At the r2SCAN+rVV10 level, the reaction P-O + H2O → P-OH + H-O of one molecule with one P-O bond in P2O5-SiO2 glass with an atomic ratio Si:P of 8:1 (model composition Si32P4O74) (product of attack on a representative 1.59 Å P–O bond, attacked P initially coordinated by 4 O, leaving O by 2 P at 133° to that bond) (remark: the glass is a bond-switching model) shows a P–O distance (attacked atom to leaving atom) of 3.17 Å, an interatomic distance from the attacked P center to the O of the reacting molecule of 1.56 Å, a d(O_molecule–H_transferred) of 2.59 Å and a distance between the leaving O and the transferred H of 0.98 Å.